[PET-OMat-S (machine-learned potential)] TiMo3Ru4 [Cmmm] (remark: without LO-TO splitting): highest zone-center phonon frequency = 278 cm⁻¹
[PET-MAD-S 1.6 (machine-learned potential)] Ge3Hf3N8 [Pm] (remark: without LO-TO splitting): highest zone-center phonon frequency = 905 cm⁻¹
[PBE+D3(BJ)] Al4Te2SeS [P3m1], (0001) plane strained biaxially by +3%, remaining dimensions unchanged (remark: without LO-TO splitting): highest zone-center phonon frequency = 437 cm⁻¹
[MACE-MPA-0 (machine-learned potential)] CdPbSn [Fmmm] (remark: without LO-TO splitting): highest zone-center phonon frequency = 142 cm⁻¹
[SevenNet-0 (machine-learned potential)] Ni2AgInBi [P3m1] (remark: without LO-TO splitting): highest zone-center phonon frequency = 169 cm⁻¹
[GFN1-xTB (tight binding)] WMoS4, ultrathin sheet, uniaxially strained by +3.2% along a shortest lattice vector, transverse dimensions unchanged (remark: without LO-TO splitting): highest zone-center phonon frequency = 423 cm⁻¹
[DFT (LDA)] alpha-rhombohedral B, under uniaxial strain of +1.5% in the [1-100] direction (remark: without LO-TO splitting): highest zone-center phonon frequency = 1191 cm⁻¹
[DFT-PBE] BaCa2PbO [P4/mmm], +1% biaxial strain in the (100) plane (remark: without LO-TO splitting): highest zone-center phonon frequency = 268 cm⁻¹
[DFT-PBEsol] AlS, ultrathin sheet, lattice parameters set to GaS values (remark: without LO-TO splitting): highest zone-center phonon frequency = 492 cm⁻¹
[SevenNet-0 (machine-learned potential)] EuZrC4 [C2/m] (remark: doubtful: it relaxed to a cell whose proportions differ from the given one's by over 8%; without LO-TO splitting): highest zone-center phonon frequency = 1637 cm⁻¹
[MACE-MPA-0 (machine-learned potential)] AuCuSnBi [P2/m] (remark: without LO-TO splitting): highest zone-center phonon frequency = 173 cm⁻¹
[EAM (force field)] Mg2Pb [Fm-3m], -1% uniaxial strain along [110] (remark: without LO-TO splitting): highest zone-center phonon frequency = 159 cm⁻¹